Within EAM (force field), the (110) β1-Cu3Al surface in Fm-3m, cubic (4.1 Å film) is found to have a surface energy γ of 1.31 J/m^2.